Computed values

| Formula | Space group | Case | Theory | Remark | Result |
|---|---|---|---|---|---|
| ScPdSi | P-6m2 | (11-20) surface, 10.6 Å film | GGA-PBEsol | doubtful: the cells may differ in a second way, such as a distortion that only some of them made, so their differences needn't come from the stated change | γ_surf 1.8 J m⁻² |
| Hf₄ZrS₅Se₅ | P3m1, No. 156 | I_Se defect (site 4 of 5), substituted fraction x = 1/15 | r²SCAN+rVV10 | doubtful | net μ_spin per cell 0.487 μ_B; largest on-site spin moment 0.073 μ_B |
| Zr₂TiN (010) surface | Immm, No. 71 | film thickness 8.1 Å | vdW-DF3-opt2 | - | average DOS within approximately ±0.2 eV of the Fermi level 0.938 states/eV per atom |
| BaSr₃Po₄ | Pm3̄m, No. 221 | - | HSE12s | - | calculated electronic band gap 2.1 eV |